{"formula": "TiNI (titanium nitride iodide)", "sg": "Pca2₁", "xc": "r2SCAN+rVV10", "formation energy per atom [eV per atom]": -1.27}
{"formula": "PbF₄ (lead(IV) fluoride)", "sg": "I4/mmm", "experiment": "density = 6.7 g/cm³ (tetragonal, 298 K)", "xc": "r2SCANh", "theoretical min. direct gap [eV]": 4.08, "density [g/cc]": 6.47, "decomposition energy ΔE_d (compound minus competing phases) [meV atom⁻¹]": 10}
{"formula": "SnRu₂U₂", "sg": "P4/mbm", "xc": "PBEsol", "density [g/cc]": 13.81, "DOS(E_F) [per eV per atom]": 1.09}
{"formula": "KZn₂BO₃Cl₂", "sg": "R32", "xc": "r2SCAN", "density [g/cc]": 2.67, "decomposition energy ΔE_d (compound minus competing phases) [meV atom⁻¹]": -13, "cohesive energy (E_coh) [eV per atom]": 4.39}